{"compound": "BN", "space_group": "F-43m", "system": "C on B's site next to a vacancy of N, charge +1, spin 1/2, about C3v symmetry, nucleus: B with 4 N at 1.55 to 1.58 Å, 2.46 Å from the atom with the most spin, mean of 3 alike", "method": "HSE06 hybrid DFT", "remark": "in a test radical the isotropic part was over 25% off the all-electron value", "boron-11 hyperfine tensor eigenvalue closest to zero [MHz]": 14.5, "intermediate-magnitude principal value of the ¹¹B hyperfine tensor [MHz]": 15.2, "boron-11 HFC principal value (largest in magnitude) [MHz]": 21.8, "core polarisation term of the ¹¹B isotropic HFCC [MHz]": -1.86}